Calculated properties

Task: estimate the r2SCAN with HSE06 band edges result for interstitial Tl in KTlO2 (R-3m) (in the growth that favours it most) (remark: further charges may be stable).
Answer: formation energy (EF = Eg/2) 2.75 eV